{"compound": "CoInIrS4", "space_group": "I-42d, No. 122", "method": "r²SCAN+rVV10", "remark": "the magnetic order is undecided", "largest atomic moment [μB]": 2.31, "magnetisation [T]": 0.07, "lead of parallel spins over the best other order [meV per magnetic atom]": -21}
{"compound": "Cs3Ag3Bi2", "space_group": "C2/m", "system": "(40-1) surface", "method": "r2SCAN meta-GGA", "remark": "perhaps lowered by a distortion", "surface energy [J/m2]": 0.26}
{"compound": "CaSmNiFeO6", "space_group": "Pc", "method": "HSE06 hybrid DFT", "remark": "4f moments left out", "largest atomic moment [μB]": 2.90, "magnetisation [T]": 0.54, "lead of parallel spins over the best other order [meV per magnetic atom]": 38}
{"compound": "Li2BeGeO4", "space_group": "I-4, No. 82", "method": "AFQMC on cohesion (with the RPA's size correction)", "cohesive energy by AFQMC [eV per atom]": 5.15, "share of the cohesive energy that comes from correlation [%]": 32}
{"compound": "NbMoMn3P5", "space_group": "Pmn21", "method": "r²SCAN+rVV10", "volume [Å³/atom]": 14.1}
{"compound": "Cr(BF4)F", "space_group": "C2/c, No. 15", "method": "r²SCAN+U", "formation energy [eV/atom]": -2.91}
{"compound": "Y3ScO6", "space_group": "Pm", "method": "r2SCAN meta-GGA", "formation energy [eV/atom]": -3.83}
{"compound": "Mg4BAsSe4", "space_group": "Cmc21, No. 36", "method": "r²SCAN+rVV10", "volume [Å³/atom]": 19.0}